{"compound": "gas-phase dissociation TiCl4(SMe2)⁺ (in loosely held pieces) → TiCl3(SMe2) + Cl⁺", "method": "ωB97M-V//ωB97X-D3(BJ)", "remark": "not checked against measurements", "0 K dissociation energy [eV]": 7.28}
{"compound": "gas-phase reaction RhBr⁻ → Rh⁻ + Br", "method": "ωB97M-V//ωB97X-D3(BJ)", "remark": "not checked against measurements; includes a large, rough spin-orbit shift; an atom's spin-orbit lowering may be too small", "0 K dissociation energy [eV]": 3.79}
{"compound": "the gas-phase dissociation WO(NMe2)⁺ → WO⁺ + NMe2", "method": "ωB97M-V//ωB97X-D3(BJ)", "remark": "not checked against measurements; a ground state's spin is unsure; spin-contaminated", "0 K dissociation energy [eV]": 4.30}
{"compound": "the gas-phase dissociation SbCl2(NCO)⁻ → SbCl2⁻ + NCO", "method": "ωB97M-V//ωB97X-D3(BJ)", "remark": "not checked against measurements; a ground state's spin is unsure", "0 K dissociation energy [eV]": 3.38}
{"compound": "the gas-phase dissociation TaF5(NH3)⁻ → TaF5⁻ + NH3", "method": "ωB97M-V//ωB97X-D3(BJ)", "remark": "not checked against measurements", "0 K dissociation energy [eV]": 0.57}
{"compound": "Sb(SH)2 + SH⁺ product channel in the gas-phase dissociation of Sb(SH)3⁺", "method": "ωB97M-V//ωB97X-D3(BJ)", "remark": "not checked against measurements", "0 K dissociation energy [eV]": 4.17}
{"compound": "the gas-phase dissociation HfEtCl2⁻ → HfCl2⁻ + C2H5", "method": "ωB97M-V//ωB97X-D3(BJ)", "remark": "not checked against measurements", "0 K dissociation energy [eV]": 2.58}
{"compound": "gas-phase dissociation SiH(NMe2)2⁺ → Si(NMe2)2⁺ + H", "method": "ωB97M-V//ωB97X-D3(BJ)", "remark": "not checked against measurements", "0 K dissociation energy [eV]": 3.97}